Computed values

Q: What does DFT-HSE06 give for CaTiP2O8 (C2/m)?
A: The theoretical largest energy gap near the Fermi level is 4.159 eV and the theoretical occupied-unoccupied gap is 4.159 eV.

Task: estimate the DFT-HSE06 result for the (100) surface of La2Sc2Ge2N (I4/mmm) (10.9 Å film).
Answer: theoretical electronic band gap 0.00 eV